Computed values

We ran SevenNet-l3i5 (machine-learned potential) on tetragonal Ti₄Nb₄Ir in I4/mmm, #139 and found that its lowest optical phonon at the zone centre (negative if imaginary) is 69.17 cm⁻¹.